DFT-LDA predicts that CsPbBr2Cl (space group P4/mmm) (-2% biaxial strain in the (110) plane) has a lowest zone-center optical phonon frequency (negative if imaginary) of -64.14 cm⁻¹.

PBE+D3(BJ) predicts that InGa2N3 (space group I-4m2) has a lowest zone-center optical phonon frequency (negative if imaginary) of 117.7 cm⁻¹.

MACE-MPA-0 (machine-learned potential) predicts that Al2 As5 Ga4 N1 (space group #156) has a lowest zone-center optical phonon frequency (negative if imaginary) of 35.26 cm⁻¹.

r²SCAN gives Cd1 S2 Se2 Zn3 (space group #156) a lowest zone-center optical phonon frequency (negative if imaginary) of 35.37 cm⁻¹.